Calculated properties

- Sr7W4O19 (space group C2/m): DFT-HSE06 calculated smallest valence-to-conduction band separation at the same k-point 4.24 eV, calculated Eg (with SOC) 4.19 eV
- Co4Fe3Si (space group #166): DFT-r2SCAN cell volume per atom 11 A^3/atom
- beta-lead orthovanadate: DFT-r2SCAN net magnetization 0.0 μ_B/atom
- MoZn15O16 (001) surface (space group #8): DFT-r2SCAN surface formation energy 0.9 J/m^2
- SnRh2As (space group #31), interstitial helium: DFT-r2SCAN single-atom helium binding energy in the host -2.36 eV, change in cell volume induced by one extra helium atom 6.5 Å^3, change in total magnetization of the cell upon insertion of one He atom 0.00 μ_B
- GaCo3Nb2 (space group #194): DFT-r2SCAN current spin polarisation (positive for majority spin) 38 %, ħω_p (minimum over directions) 2.35 eV, ωp (maximum over directions) 3.60 eV, resistivity–MFP product 16.8 10⁻¹⁶ Ω m², resistivity–mean free path product along the most favorable axis 11.1 10⁻¹⁶ Ω m², resistivity scaling figure of merit ρ0 × λ (worst axis) 22.7 10⁻¹⁶ Ω m²
- andalusite-type Al2GeO5, interstitial selenium: DFT-r2SCAN single-atom selenium binding energy in the host -3.15 eV, change in cell volume induced by one extra selenium atom 4.0 Å^3, change in total magnetization of the cell upon insertion of one Se atom 2 μ_B
- scandium oxysulfide (space group #194): DFT-HSE06 formation energy per atom -3.2 eV atom⁻¹; vs lab value: formation enthalpy = -1828 kJ/mol (hexagonal, 298 K)
- Cu2SrGeS4 (space group #121): DFT-r2SCAN mass density 4.23 g/cm3, energy above the convex hull of competing phases 48 meV atom⁻¹, energy of cohesion 4.06 eV atom⁻¹; vs lab value: Cu2SrGeS4 (trigonal): density = 4.12 g/cm³ (calculated from X-ray cell)
- Ga16In15AuSb32 (space group #119): r2SCAN+rVV10 formation energy per atom -0.2 eV atom⁻¹
- claudetite (diarsenic trioxide) (space group #14): DFT-r2SCAN electronic part of the relative permittivity (εel) 3.82
- chalcopyrite silver gallium diselenide: r2SCAN+rVV10 formation energy per atom -0.5 eV atom⁻¹; vs lab value: formation enthalpy = -239.4 kJ/mol (298 K, EMF)
- Mo8Zr3SiO32 (space group #5): DFT-r2SCAN ε_elec from r2SCAN 4.49
- InZnAgTe3 (space group #122): G0W0 with spin-orbit coupling calculated band gap 1.1 eV
- Ti6Ge5 (010) surface (space group #72): DFT (LDA) vacuum work function 4.6 eV
- Hg2Ti4N (110) surface (space group #227): DFT-PBEsol surface formation energy 1.6 J/m^2
- ThPSe (space group #129): DFT-r2SCAN calculated band gap 0.0 eV
- Dy2SeS (space group #166): DFT-r2SCAN shear modulus 44 GPa, modulus of elasticity 114 GPa
- CsCl-type yttrium antimonide (110) surface: r2SCAN+rVV10 (remark: perhaps lowered by a distortion) surface formation energy 0.7 J/m^2
- NbTi2O5 (102) surface (space group #12): DFT-r2SCAN surface formation energy 1.1 J/m^2
- InPt2Sb (space group #187): DFT-r2SCAN shear modulus 46 GPa, modulus of elasticity 125 GPa
- Ag15Mg (space group #123), spin-unpolarized: DFT-r2SCAN formation energy per atom 0.0 eV atom⁻¹
- Ta2Ba2O7 (space group #63), rhenium-for-tantalum substitution: r2SCAN, against HSE06's band edges donor CTL below the CB minimum 1.90 eV, energy of the defect's acceptor level (E_VBM = 0) 2.80 eV, deepest defect transition level, from the nearer of the VBM and CBM 2.18 eV
- PrNiGe (space group I41md): DFT-r2SCAN (remark: 4f levels left out) calculated band gap 0.0 eV